Computed values

Calculations on InGa4AlSb6 in P3m1 with PBEsol yield a V/N of 30 Å³ per atom.
With PBE+D3, we obtain for an ultrathin sheet of Cd2PCl (uniaxial ΔL/L0 = +0.8% along the in-plane direction orthogonal to a shortest lattice vector) (remark: doubtful) an electron affinity of 4.4 eV.
Calculations on an ultrathin sheet of indium antimonide with PBEsol (remark: doubtful) yield a mean density of states in a window of roughly ±0.2 eV centred on EF of 0.297 states/eV per atom.
Calculations on ordered PbS0.75Se0.25 in Pmmm with SevenNet-l3i5 (machine-learned potential) yield an energy relative to the ordered I4/mmm structure of -0.607 meV per atom.
With PET-OMat-S (machine-learned potential), we obtain for Li4MnCo3O8 in R-3m (-2% (0001) biaxial strain) a V/N of 8 Å³ per atom.
With HSE03, we obtain for ordered Sc0.5Al0.5N in P3m1 (under 3 GPa pressure) a calculated lowest direct bandgap of 4.306 eV.
Calculations on ScCu2 in P6/mmm (under 3 GPa pressure) with SevenNet-0 (machine-learned potential) yield a V/N of 15 Å³ per atom.
With PBE, we obtain for CuAsSe2 in P-4m2 (remark: doubtful: it includes the strain energy of another functional's geometry) a formation enthalpy of 0.0 eV atom⁻¹. In experiments on CuAsSe2 (phase not stated), the formation enthalpy is -73.8 kJ/mol (298 K, EMF).